{"compound": "Hf₂ZrNbSi₄ (hafnium zirconium niobium silicide)", "space_group": "#47", "system": "at 12 GPa", "method": "r²SCAN", "near-Fermi-level density of states (DOS, window half-width ≈ 0.2 eV) [states/eV per atom]": 0.437}
{"compound": "Pb₃ZrSn₂O₉ (lead zirconium tin oxide)", "space_group": "#25", "method": "GGA-PBEsol", "remark": "without LO-TO splitting", "maximum zone-center phonon frequency (no LO-TO splitting) [cm^-1]": 721}
{"compound": "ordered Sn₀.₁Si₀.₄Ge₀.₅", "space_group": "#44", "system": "+2% biaxial strain in the (001) plane", "method": "r²SCAN", "lattice constant a [angstrom]": 4.074, "length of lattice vector b [angstrom]": 20.39, "c lattice constant [angstrom]": 5.573, "D_calc [g/cm3]": 4.262, "mean nearest-neighbor separation [angstrom]": 2.437, "min. Si–1NN distance [angstrom]": 2.413}
{"compound": "MgHf2O5", "space_group": "Cmcm", "method": "GGA-PBEsol", "softest optical mode frequency at q = 0 (negative if unstable) [cm^-1]": 66.36, "relative permittivity εr (electronic contribution, averaged over directions)": 3.778, "directionally averaged long-wavelength refractive index": 1.944}